Simulation summary

We ran LAK ΔSCF on r2SCAN geometries on an O atom (neighbours In at 2.10 Å (which has 5 O), In at 2.17 Å (6 O), In at 2.18 Å (4 O), In at 2.42 Å (6 O); 2.59 Å from the defect) at interstitial H (charge -1; as H on metal; nearest metals In at 1.9 Å, In at 2.0 Å, Ga at 2.8 Å, In at 3.0 Å and In at 3.1 Å) in amorphous In-Ga-Zn oxide (In:Ga:Zn = 4:1:1) (remark: not checked against measurements; a learned potential made the glass; usually not the lowest form at this charge; without the cell's charged background, about 0.2 eV higher per unit of positive charge) and found that its ΔBE(O 1s) relative to the O mean in the defect-free film is -0.60 eV. When S substituting for Ru at the coincidence interface of RuAl(110) with Ti-terminated TiN(111) (one solute atom per 1.64 nm², matched at 13:21 surface cells, rotated by 11.3°, TiN strained by 1.7% and -1.2%) is calculated with r2SCAN (remark: this method missed its lab check; an idealized interface, with no sites tried inside the TiN; the conductor would break within itself first), the solute-induced change in the work of separation per solute atom in the Rice-Wang model, solute on the TiN side after fracture (negative = embrittling) is -3.40 eV and the change in ideal work of separation per unit area on solute segregation, solute remaining on the TiN surface is -0.33 J/m². When the Ta(CH₃NCH₂)* → Ta* + CH₃NCH₂* step on silicon-terminated TaSi₂(10-12) is calculated with rev-vdW-DF2 (remark: this method puts whole depositions too far uphill), the energy of reaction with all species adsorbed separately is 0.74 eV. When the cleavage of adsorbed SiClF₃ into adsorbed SiClF₂ and one F adatom on the Si-terminated (021) face of TiSi₂ in the C49 structure (lattice constants ordered a < c < b) is calculated with harmonic transition-state theory on r2SCAN+rVV10//rev-vdW-DF2 (remark: the same calculation in rev-vdW-DF2 missed its lab check on barriers; DFT didn't follow the whole path), the lg(k_fwd/s⁻¹) at 200 °C is 5.8, the lg(k_fwd/s⁻¹) at 300 °C is 6.9, the lg(k_fwd/s⁻¹) at 400 °C is 7.6, the log10 of the reverse rate constant in s⁻¹ at 300 °C, per site at unit coverages is 2.3 and the log10 of the reaction probability per gas-surface collision at 300 °C is -6.8. When an extra Zn atom in amorphous InGaZnO4 (Fermi level at mid-gap) is calculated with DD-PBE0 on r2SCAN geometries (remark: not checked against measurements; a learned potential made the glass), the thermodynamically stable charge state is 2 e. We ran optB88-vdW//rev-vdW-DF2 on the elementary step CpH* → (Cp)* + H* on the Si termination of CoSi₂(111) (remark: the same calculation in rev-vdW-DF2 missed its lab check) and found that its Ea from the adsorbed reactant is 0.92 eV and its transition-state energy relative to the gas-phase reactant is -0.03 eV. We ran HSE06 on Ru on Ba's site in tetragonal BaTiO3 in P4mm (remark: the perfect host is probably unstable at 0 K; less sure for a partly filled d or f shell; the carriers may be the host's own; a charge may not be stable; the host's gap is unsure) and found that its (5+/4+) charge transition level above the VBM is 0.62 eV and its (5+/4+) charge transition level below the CBM is 2.74 eV. We ran DD-RSH-CAM on the point defect Cr_Al in alpha-alumina in R-3c (remark: this method missed its lab check on levels) and found that its zero-phonon transition energy for hole capture by the q = -1 defect is 6.90 eV, its Franck–Condon relaxation energy on hole trapping by the -1 charge state is 1.71 eV, its mean phonon energy ħω for hole capture at q = -1 is 80 meV, its lower bound on the Huang–Rhys factor S for hole capture in charge state -1 is 21.3, its classical hole capture barrier (q = -1) is 3.95 eV and its peak emission energy Eem for hole capture at charge -1 (if radiative) is 5.20 eV. We ran r2SCAN+rVV10 on the etch reaction GaF3(s) + TMEDA(g) → GaF3(TMEDA)(g) (TMEDA = tetramethylethylenediamine) of periodic bulk crystal of GaF₃ in R-3c and found that its total reaction energy per atom removed is 0.56 eV. We ran HSE06 on a near-interfacial In DB backed by one O and two P in the Al₂O₃/InP(001) heterostructure (In-terminated substrate) (within InP at 0.3 Å from interface 2, formed by Al₂O₃ and the lower InP(001) surface ending in a cation plane) (remark: one site in one model) and found that its net spin polarization N↑ − N↓ in charge state 0 is 1 μ_B, its minimum bond length at the In atom (In–O bond), charge state 0 is 2.169 Å, its atomic charge of In in the intrinsic atomic orbital basis, charge state 0 is 0.55 e and its highest Hirshfeld atomic spin density, on In, q = 0 is 0.40 μ_B. When Zn on Cd's site in zinc-blende CdTe in F-43m (neutral, 1e20 defects/cm³) is calculated with PBEsol (partly with r2SCAN force constants) + T-matrix and Boltzmann transport (remark: the same calculation in r2SCAN missed its lab check; a lower structure may have been missed; this charge state may not be the stable one), the κL at 200 K is 9.04 W/(m·K), the κL at 400 K is 3.94 W/(m·K) and the κL at 600 K is 2.31 W/(m·K). We ran r2SCAN on an O atom (neighbours Zn at 1.98 Å (which has 4 O), In at 2.10 Å (6 O), In at 2.15 Å (6 O), In at 2.28 Å (6 O)) in amorphous In-Ga-Zn oxide (In:Ga:Zn = 5:1:6) (defect-free, quenched sample 3) (remark: not checked against measurements; a learned potential made the glass) and found that its O 1s binding energy shift in the initial-state approximation, relative to the O mean in the pristine film is -0.15 eV.